Q: What does vdW-DF-cx give for a sheet of TaS2 (R-3m, rhombohedral) (4 layers)?
A: The calculated energy gap is 0.00 eV.

Task: estimate the r²SCAN+rVV10 result for a neutral Cu-on-Al antisite in chalcopyrite CuAlSe2 (I-42d) (32-atom cell) (remark: doubtful: the moment doesn't fit the electron count, so bands are partly filled on this k-mesh).
Answer: net μ_spin per cell 0.581 μB and largest atomic spin magnetic moment 0.059 μB

Q: What does LDA give for ZnIn2(101) (I4/mcm, tetragonal) (10.8 Å film) (remark: doubtful: it includes the strain energy of another functional's geometry)?
A: The specific surface energy is 0.74 J/m2.

Task: estimate the HSE06@PBE result for HgSbS3 (P-1, triclinic).
Answer: calculated minimum direct band gap 1.684 eV

Task: estimate the LDA result for the (010) surface of NbW2 (Fmmm) (4.5 Å film) (remark: doubtful: it includes the strain energy of another functional's geometry).
Answer: specific surface energy 3.21 J/m2

Task: estimate the PW91 result for InGaNAs (P3m1, trigonal).
Answer: electronic density of states near the Fermi level (within about 0.2 eV) 0.346 states/eV per atom

Q: What does PBEsol give for PtNiGeSi (Pmn21)?
A: The E_form is -0.53 eV per atom.

Q: What does r2SCAN give for the (001) surface of Ni3Sn2 (Pnma) (8.2 Å film)?
A: The specific surface energy is 1.26 J/m2.